Compound; Symmetry; Functional; Result
Cu2AuIn2; P3m1; WC; DOS near EF (about ±0.2 eV) 0.257 states/eV per atom
MoTaSe4; P-6m2; HSE06+D3(BJ); "DOS near EF (about ±0.2 eV) 0.349 states/eV per atom; G_VRH 43.04 GPa; Hill Young's modulus EH 105.6 GPa; elastic stiffness c11 195.8 GPa; elastic stiffness c12 55.95 GPa; elastic stiffness c13 12.69 GPa"